formula	symmetry	theory	result
monoclinic Ac$_{2}$NiScO$_{6}$	C2/m	r2SCAN+U	Ni spin moment magnitude (with SOC) 0.97 Bohr magnetons
NiPdPt2	P4/mmm	r²SCAN	Ni spin moment magnitude (with SOC) 1.07 Bohr magnetons; Pd spin moment magnitude (with SOC) 0.25 Bohr magnetons; Pt spin moment magnitude (with SOC) 0.36 Bohr magnetons; total spin magnetic moment with spin-orbit coupling 1.93 μB per formula unit